According to DFT (r2SCAN), an O atom (bonded to 1 In, 1 Ga and 1 Zn; 3.26 Å from the defect) at interstitial H (charge +1; as a hydroxyl; nearest metals Zn at 2.3 Å, Zn at 2.5 Å, In at 2.5 Å, In at 2.6 Å and In at 2.8 Å) in amorphous InGaZnO4 (remark: such values missed their lab check; a learned potential made the glass) has an oxygen-17 quadrupolar coupling C_Q of 4.81 MHz and an electric field gradient asymmetry parameter of 0.79.